A C atom (in CHO2; bonded to H and 2 O) of reacted HCOOH (split into CHO2 (on Si) and H (on O)) on dehydrated a-SiO2 surface carrying free OH groups (1.4 per nm²) alongside strained, exposed Si atoms (coverage 0.69 per nm²) was studied in HSE06 ΔSCF on r²SCAN+rVV10 geometries (remark: not checked against measurements; one small patch, and a learned potential made the glass; the surface is metastable, as it has a lower form; other products may be lower; less sure, as electrons probably drifted into a level that the hole pulls down), where its ΔEb(C 1s) relative to the C site with bonds to H and 2 O in an isolated HCOOH molecule equals -0.12 eV.